DFT results

Compound  Symmetry  Case  Functional  Result
hafnon (hafnium(IV) silicate)  -  La substituting for Hf neighboring La substituting for Hf  DFT-HSE06  binding energy (positive if they attract) (Fermi level at the valence band's top) -0.36 eV; binding energy (positive if they attract) (Fermi level at mid-gap) -0.27 eV; binding energy (positive if they attract) (Fermi level at the conduction band's bottom) -0.27 eV; binding energy (positive if they attract) (between neutral defects) 0.00 eV
BaAg2GeSe4  I222  La substituting for Ba, at the chemical potential limit most favorable to the defect  r²SCAN+rVV10 with HSE06 band edges  formation energy with Fermi level at valence band top (charge +1) 0.61 eV
In3.5Ga3.5Te10  R32  random alloy  DFT-HSE06  theoretical band gap with spin-orbit coupling 1.64 eV; theoretical least direct gap 1.73 eV; theoretical gap bowing -0.02 eV
Co5Ni4  I4/mmm  (100) surface, ending in half a plane of CoNi2 over Co2Ni  DFT-r2SCAN  work function 4.51 eV